Relaxed structures from a DFT study of the aqueous cleavage of the Ge-O bond of Ge(SiH3)3-OH (a cluster model of SiGe) by HF with H3O⁺; 3 further explicit waters, its parts already together

They can include metastable forms and fragments. Learned potentials proposed many of the starting structures.

The reactants' complex (1 F, 1 Ge, 20 H, 5 O and 3 Si atoms, charge +1, singlet), relaxed in B3LYP-D4 in a continuum of water:
30
pbc="F F F"
Si -3.228 -1.128 -0.532
Ge -1.759 0.77 -0.421
Si -0.413 1.094 -2.38
Si -2.784 2.801 0.354
O -0.501 0.302 0.903
F 3.12 0.44 -1.094
O 0.743 -1.949 0.822
O 2.009 -2.012 -1.377
O 2.134 1.048 1.005
O 2.647 -1.263 2.509
H -4.261 -0.895 -1.573
H -2.438 -2.337 -0.877
H -3.885 -1.328 0.785
H -1.311 1.609 -3.445
H 0.65 2.089 -2.101
H 0.19 -0.186 -2.823
H -3.837 3.197 -0.615
H -3.392 2.578 1.69
H -1.763 3.875 0.447
H -0.874 0.366 1.798
H 2.688 0.72 -0.189
H 1.467 -1.794 1.507
H 1.223 -1.999 -0.099
H 0.186 -1.088 0.824
H 2.445 -1.129 -1.404
H 1.417 -2.031 -2.146
H 1.155 0.919 0.936
H 2.419 0.346 1.632
H 2.447 -1.309 3.459
H 3.506 -1.704 2.403

The products' complex (1 F, 1 Ge, 20 H, 5 O and 3 Si atoms, charge +1, singlet), relaxed in B3LYP-D4 in a continuum of water:
30
pbc="F F F"
Si -1.89 -0.42 1.217
Ge -1.676 0.067 -1.13
Si -1.493 2.403 -1.678
Si -3.031 -1.268 -2.599
O 2.281 0.763 -0.572
F 0.029 -0.575 -1.539
O 2.784 -1.275 0.876
O 1.324 2.136 1.642
O 1.004 -2.808 -0.197
O 1.871 -0.209 3.024
H -1.578 -1.849 1.458
H -0.97 0.442 1.994
H -3.295 -0.134 1.602
H -0.527 3.051 -0.758
H -1.035 2.548 -3.081
H -2.836 3.013 -1.514
H -4.451 -0.885 -2.401
H -2.627 -1.015 -4.004
H -2.841 -2.701 -2.267
H 2.537 -0.067 3.716
H 1.918 1.353 0.131
H 1.666 0.688 2.664
H 2.114 -1.956 0.513
H 2.674 -0.452 0.254
H 1.496 0.413 -1.037
H 0.38 2.357 1.588
H 0.592 -2.151 -0.795
H 1.37 -3.494 -0.777
H 1.765 2.966 1.882
H 2.443 -0.939 1.786

An intermediate (1 F, 1 Ge, 20 H, 5 O and 3 Si atoms, charge +1, singlet), relaxed in B3LYP-D4 in a continuum of water:
30
pbc="F F F"
Si 1.452 0.133 -3.456
Ge 0.699 0.29 -1.184
Si -1.399 1.387 -0.812
Si 1.706 -1.253 0.354
O -0.724 -1.625 -1.863
F 1.851 1.776 -0.658
O 1.657 2.542 1.729
O -0.359 1.632 2.774
O -2.166 -2.283 0.366
O -1.135 -0.896 2.567
H 0.283 0.091 -4.37
H 2.296 1.309 -3.787
H 2.25 -1.107 -3.633
H -1.156 2.773 -0.338
H -2.136 1.432 -2.101
H -2.216 0.658 0.186
H 1.964 -0.571 1.645
H 3.006 -1.675 -0.231
H 0.861 -2.45 0.57
H -1.343 -1.469 -2.593
H 1.757 2.243 0.763
H 0.75 2.1 2.167
H -1.285 -1.921 -1.103
H 2.43 2.208 2.219
H -0.626 0.68 2.614
H -1.137 2.177 2.578
H -2.166 -3.236 0.554
H -3.104 -2.051 0.267
H -1.474 -1.369 1.773
H -0.536 -1.521 3.003

An intermediate (1 F, 1 Ge, 20 H, 5 O and 3 Si atoms, charge +1, singlet), relaxed in B3LYP-D4 in a continuum of water:
30
pbc="F F F"
Si 2.017 0.851 2.854
Ge 0.631 0.49 0.928
Si -1.519 -0.486 1.351
Si 1.609 0.791 -1.242
O -0.252 2.438 1.071
F -1.536 0.732 -2.544
O -1.751 -1.648 -2.216
O -1.905 2.857 -0.886
O 1.498 -1.675 0.91
O 0.357 -3.03 -1.14
H 1.372 0.244 4.045
H 3.339 0.217 2.628
H 2.19 2.309 3.072
H -1.487 -1.941 1.08
H -2.548 0.166 0.508
H -1.839 -0.252 2.782
H 1.239 -0.331 -2.133
H 3.084 0.792 -1.055
H 1.188 2.088 -1.821
H 0.375 3.18 1.099
H -1.618 -0.27 -2.365
H -0.907 2.644 0.322
H -2.533 -1.888 -1.695
H -0.985 -2.122 -1.802
H -2.826 2.869 -0.582
H -1.834 2.068 -1.466
H 1.126 -2.227 0.172
H 2.463 -1.759 0.843
H 0.052 -3.912 -0.87
H 1.003 -3.196 -1.848

The reactants' complex (1 F, 1 Ge, 20 H, 5 O and 3 Si atoms, charge +1, singlet), relaxed in B3LYP-D4 in a continuum of water:
30
pbc="F F F"
Si -1.538 -2.813 0.756
Ge -1.46 -0.428 0.479
Si -1.184 0.41 -1.758
Si -3.068 0.758 1.817
O 0.211 0.011 1.354
F 1.642 3.432 -0.436
O 2.276 -0.684 -0.026
O 0.558 2.487 1.855
O 2.627 1.536 -1.539
O 1.799 -2.654 -1.782
H -1.516 -3.127 2.206
H -2.805 -3.291 0.15
H -0.381 -3.448 0.082
H -0.882 1.861 -1.695
H -0.078 -0.311 -2.433
H -2.456 0.184 -2.488
H -3.034 0.243 3.208
H -2.757 2.209 1.804
H -4.401 0.515 1.214
H 0.343 1.014 1.56
H 0.919 2.901 1.037
H 2.103 -1.449 -0.644
H 2.51 0.71 -0.995
H 3.058 -0.925 0.496
H -0.286 2.936 2.023
H 1.04 -0.301 0.845
H 2.2 1.355 -2.392
H 2.047 2.619 -0.921
H 1.135 -2.328 -2.412
H 1.379 -3.424 -1.366
